{"formula": "Hf3TiN4", "sg": "I4/mmm", "xc": "PBEsol", "shear modulus of elasticity [GPa]": 174, "modulus of elasticity in tension [GPa]": 434}